- OH-terminated α-cristobalite SiO2(101) with 4.9 OH nm⁻² as single silanols, reaction Ga-O-H* + LaCp3 → Ga-O-La(C5H5)2* + CpH (next cycle's ligand exchange; following O-H* + GaMe3 → O-GaMe2* + CH4 and then O-GaMe2* + H2O → O-GaMe(OH)* + CH4 and then O-GaMe(OH)* + H2O → O-Ga(OH)2* + CH4; the grafted Ga is bonded to one O and one OH of the surface), periodic cell with a 1.63 nm² cross section: HSE06-D3(BJ)//r2SCAN+rVV10 (remark: r2SCAN+rVV10 missed its lab check on barriers; the reference surface relaxed to a lower form; the starting fragment isn't quite the equation's) reaction barrier with respect to the adsorbed initial state 0.60 eV, saddle-point energy relative to the reactant asymptote -0.95 eV, back-reaction barrier from the surface-bound products 0.75 eV, overall barrier for reaction and desorption, taken as the largest uphill energy difference from any earlier to any later state 0.84 eV